crystal  symmetry  case  measured  method  calculated band gap [eV]
Rb2ZrF6  P-3m1  -  -  PW91  6.8
hexagonal La2O3(0001) slab  -  thickness t = 18.1 Å  bulk La2O3 (P-3m1): band gap 5.7 eV  DFT (PBE)  4.0
Sn3STe2(10-10) slab  P-3m1, No. 164  thickness t = 7.5 Å  -  DFT-LDA  0.4
Zr2CaBaO6  P4/mmm, No. 123  -  -  WC  3.2